Calculated properties

rhombohedral WS2, -1.2% biaxial strain in the (0001) plane by rev-vdW-DF2 => strain energy 5.172 meV atom⁻¹, ⟨σ_∥⟩ (tension positive) -3.630 GPa
hexagonal SrKCO3F (space group P-6m2, #187), -2% biaxial strain in the (0001) plane by GGA-PBEsol => strain energy 5.877 meV atom⁻¹, ⟨σ_∥⟩ (tension positive) -2.759 GPa
8H-ZnS, -1.2% biaxial strain in the (10-10) plane by MACE-MPA-0 (machine-learned potential) => strain energy 2.258 meV atom⁻¹, ⟨σ_∥⟩ (tension positive) -1.500 GPa
rhombohedral ordered PbS0.6Se0.4 (space group R-3m, #166), -4.5% uniaxial strain along [0001] by r²SCAN => strain energy 8.790 meV atom⁻¹, uniaxial stress σ (positive in tension) -2.152 GPa
anhydrite (CaSO4) (space group Cmcm, #63), +1.6% uniaxial strain along [100] by r²SCAN => strain energy 1.203 meV atom⁻¹, uniaxial stress σ (positive in tension) 1.840 GPa
trigonal ordered In0.5Ga0.5P (space group P3m1, #156), -0.75% uniaxial strain along [1-100] by r²SCAN => strain energy 0.473 meV atom⁻¹, uniaxial stress σ (positive in tension) -0.838 GPa
trigonal Au2Ca2AsP (space group P3m1, #156), +3.6% shear strain between [0001] and [11-20] by SG4 => strain energy 2.565 meV atom⁻¹, shear component of the stress tensor 1.091 GPa
pyrite-type SnO2 (space group Pa-3), +0.5% uniaxial strain along [111] by rigid-ion Morse (force field) => strain energy 0.264 meV atom⁻¹, uniaxial stress σ (positive in tension) 1.531 GPa
SnSi7 (space group Cm), +0.8% biaxial strain in the (001) plane by r²SCAN => strain energy 1.552 meV atom⁻¹, ⟨σ_∥⟩ (tension positive) 1.415 GPa
CaO, -1% biaxial strain in the (111) plane by PET-OMAD-S (machine-learned potential) => strain energy 2.023 meV atom⁻¹, ⟨σ_∥⟩ (tension positive) -2.402 GPa
trigonal Al2GaP3 (space group P3m1, #156), -3.6% biaxial strain in the (0001) plane by PET-MAD-S 1.6+D3(BJ) (machine-learned potential) => strain energy 32.91 meV atom⁻¹, ⟨σ_∥⟩ (tension positive) -7.705 GPa
gurimite (V2Ba3O8), -0.75% uniaxial strain along [1-100] by PET-OMAD-S (machine-learned potential) => strain energy 0.204 meV atom⁻¹, uniaxial stress σ (positive in tension) -0.554 GPa
monoclinic BiLaNa2TeS3 (space group Pm, #6), +1% uniaxial strain along [001], other dimensions held by GGA-PBEsol => strain energy 0.584 meV atom⁻¹, uniaxial stress σ (positive in tension) 0.710 GPa
BiSeBr (space group P21/m), +1.12% shear strain between [010] and [100] by DFT-LDA => strain energy 0.087 meV atom⁻¹, shear component of the stress tensor 0.081 GPa
monoclinic SiC (space group C2/m, #12), -2.4% uniaxial strain along [100] by PET-OMat-S (machine-learned potential) => strain energy 7.328 meV atom⁻¹, uniaxial stress σ (positive in tension) -8.752 GPa
trigonal Al2GaP2As (space group P3m1, #156), +2% uniaxial strain along [11-20], other dimensions held by r²SCAN => strain energy 4.074 meV atom⁻¹, uniaxial stress σ (positive in tension) 3.091 GPa